Computed values

DD-RSH-CAM gives tetragonal AgCd2AlTe4 in I-42m (-1.5% biaxial strain in the (001) plane) a computed direct band gap of 2.033 eV.